Y2FeC2 (yttrium iron carbide) in C2/m, No. 12 by DFT-r2SCAN → log moment slope with log volume 1.38, hydrostatic bulk modulus 99.3 GPa